## In<sub>4</sub>GeTe<sub>5</sub> [I4/m, No. 87]
r²SCAN+rVV10, for the best-conducting or the mean polarisation results
remark: above a zero of ε1 at 1.55 eV that is too damped to count
energy of the lowest plasmon for the best-conducting or the mean polarisation: 14.41 eV